Simulation summary

the reaction HCOO* → HCO* + O* on Mo(321) was studied in optB88-vdW//rev-vdW-DF2 (remark: the same calculation in rev-vdW-DF2 missed its lab check), where its activation barrier from the adsorbed reactant equals 0.42 eV. the conversion of one adsorbed N2H4 to 2 adsorbed NH2 species on the ruthenium (0001) surface precovered by NH at an areal density of 9.8 per nm² (periodic surface cell of 1.02 square nanometres) was studied in optB88-vdW//rev-vdW-DF2 (remark: not checked against measurements; the layer rearranges into a higher form than its reference, and a lower one may exist), where its reaction energy (each species adsorbed separately) equals -1.02 eV. the reaction MoI4(g) + 3 SiH3CH3(g) → MoSi2(s) + SiI4(g) + 9/2 H2(g) + 3 CH3(g) was studied in ωB97M(2) with measured sublimation enthalpies and rev-vdW-DF2's formation energy of the solid (remark: the same calculation in ωB97M-V missed its lab check), where its reaction enthalpy at 298 K equals 2.42 eV. the gas-phase dissociative electron attachment e⁻ + Ni(CO)(N2) → Ni(CO)⁻ + N2 was studied in CCSD(T)//ωB97X-D3(BJ) (remark: not checked against measurements; some of this molecule's thresholds have a large triples correction), where its thermochemical threshold energy at 0 K equals 0.47 eV. Within HISS, a Ga vacancy decorated with 2 H near the a-HfO2/a-InGa3Zn2O8 heterointerface (d_int = 3.0 Å (in a-InGa3Zn2O8, from interface #1)) (remark: one site in one model; includes a wider rearrangement of the stack; not checked against measurements) is found to have a binding energy (positive if bound) relative to 2 free H atoms (charge 0 before and after) of 7.34 eV, a binding energy (positive if bound) relative to 2 free H atoms (charge -1 before and after) of 8.96 eV and a binding energy (positive if bound) relative to 2 free H atoms (Fermi level at the CBM of amorphous InGa3Zn2O8) of 6.51 eV. perovskite-structured NaTaO3 (epitaxial (001) film at +1% misfit strain, P21/m symmetry, apc ≤ bpc, single-domain state at 0 K, strain held fixed) was studied in PBEsol (remark: the same calculation in r2SCAN+rVV10 missed its lab check; a very soft mode makes the permittivity uncertain normal to the film; the soft mode is very sensitive to the pseudopotentials), where its mean static permittivity equals 720, its static permittivity normal to the film equals 144, its static permittivity along a equals 510, its static permittivity along b equals 1500 and its static permittivity along c equals 145. Within PBE0-D3(BJ)/SMD//B3LYP-D4, Ga–As bond cleavage in Ga(OH)2(H2O)-AsH2 (a cluster model of GaAs) by H3PO4 in aqueous solution (3 extra explicit H2O, [etchant] = 1 M, incoming ligand coordinates to the metal first) (remark: this method missed its lab check; the change with temperature is unreliable; the metal has fewer neighbors than in many solids, so may react far more easily than its film; the metal may hold too few waters; ωB97M-V's barriers on metals are below measured ones) is found to have a log10 of the Eyring rate per bond in s⁻¹ (80 °C, 1 mol/L of etchant) of 3.7 and a log10 of the Eyring rate per bond in s⁻¹ (160 °C, 1 mol/L of etchant) of 5.4. Within HSE06 (partly with r2SCAN force constants) + T-matrix and Boltzmann transport, a Mn atom occupying an Al lattice site in 2H-aluminum nitride (charge state -1, 5 unpaired electrons, free-carrier scattering neglected, defect concentration 1 × 10²⁰ cm⁻³, directionally averaged) (remark: the same calculation in r2SCAN missed its lab check on dopants that give free carriers; the defect's scattering is probably a little low; leaves out scattering by the defect's spin or reorientation) is found to have a lattice thermal conductivity at 200 K of 267 W/(m K), a lattice thermal conductivity at 400 K of 129 W/(m K) and a lattice thermal conductivity at 600 K of 88.6 W/(m K).